Simulation summary

Q: What does DFT-r2SCAN give for a Ga dangling bond (backed by three N) near the interface of SiO2 on the polar faces of GaN (0.7 Å into the GaN from interface 1, the Ga face, (0001), of GaN against SiO2, total charge 0, reaction: Ga• + HCl → Ga-Cl + H) (remark: one path at one site in one model; the released atom ends up bonded, not free; an end point may not be fully relaxed; more than one step, with one saddle converged; not checked against measurements)?
A: The transition-state energy relative to the isolated neutral dangling bond and gas-phase HCl is 1.26 eV.